DFT results

Formula	Case	Method	Remark	Result
β-ZrF₄ (-111) surface	reaction Zr* + 4 F* + 4 Al(CH3)3(g) → Zr vacancy + Zr(CH3)4(g) + 4 AlF(CH3)2(g) at a top Zr atom (originally bonded to 6 F), periodic surface cell, 1.80 nm² in area	r2SCAN+rVV10	this method missed its lab check on which materials etch	overall reaction energy, normalized per atom removed 4.07 eV
gaseous SiCl3(acac)	name: (acetylacetonato)trichlorosilane	ωB97M-V//ωB97X-D3(BJ)	-	adiabatic minus vertical energy of the cation (relaxed cation is a loose complex of fragments) -1.04 eV; E(anion//anion) − E(anion//neutral) -0.51 eV